Calculated properties

LAK on r2SCAN geometries gives a Ga atom (bonded to 4 O at 1.81 to 1.86 Å) in amorphous Ga2O3 (a-Ga2O3) (defect-free quenched configuration #7) (remark: such values missed their lab check; a learned potential made the glass) a nuclear quadrupole coupling constant C_Q of ⁷¹Ga of 16.7 MHz. LAK on r2SCAN geometries gives a Ga atom (bonded to 4 O; 3.99 Å from the defect) at an O vacancy holding two H (charge 0; as two H on metals; the missing O was bonded to 2 Ga and 2 Zn; nearest metals Zn at 1.7 Å, Ga at 2.0 Å, Ga at 2.2 Å, Zn at 2.4 Å and Zn at 3.5 Å) in amorphous Ga-Zn oxide (Ga:Zn = 2:1) (remark: such values missed their lab check; a learned potential made the glass) a nuclear quadrupole coupling constant C_Q of ⁷¹Ga of -12.6 MHz. r²SCAN predicts that a Ga atom (bonded to 4 O; 4.00 Å from the defect) at an O vacancy with one H 4.1 Å away (charge +1; as H on metal; the missing O was bonded to 3 Ga; the metals nearest to the vacant site are Ga at 2.2 Å, Ga at 2.6 Å, Ga at 2.9 Å, Ga at 3.1 Å and Ga at 3.1 Å) in amorphous In-Ga oxide (In:Ga = 1:5) (remark: such values missed their lab check; a learned potential made the glass) has a nuclear quadrupole coupling constant C_Q of ⁷¹Ga of 12.5 MHz and an EFG asymmetry parameter η of 0.59. HSE06 on r2SCAN geometries gives a Ga atom (neighbours O at 1.89, 1.92, 1.97 and 2.13 Å; H at 1.68 Å; nearest metal Ga at 3.02 Å; 1.68 Å from the defect) at an O vacancy with one H 3.6 Å away (charge -1; as H on metal; the missing O was bonded to 1 In and 2 Ga; the metals nearest to the vacant site are In at 1.5 Å, Ga at 1.7 Å, In at 2.5 Å, Ga at 3.0 Å and Ga at 3.3 Å) in In-Ga-O in the amorphous phase (In:Ga at. ratio 1:2) (remark: such values missed their lab check; a learned potential made the glass; metals trap two of the electrons, and in HSE06 such forms are almost never as stable as charge +1) a nuclear quadrupole coupling constant C_Q of ⁷¹Ga of -18.4 MHz and an EFG asymmetry parameter η of 0.78. LAK on r2SCAN geometries predicts that a Ga atom (bonded to 5 O at 1.86 to 2.04 Å) (the lower in coupling of 2 such) in Ga-Zn-O in the amorphous phase (Ga:Zn at. ratio 5:1) (defect-free quenched configuration #8) (remark: such values missed their lab check; a learned potential made the glass; the sign means little, as η is near 1) has a nuclear quadrupole coupling constant C_Q of ⁷¹Ga of -16.2 MHz.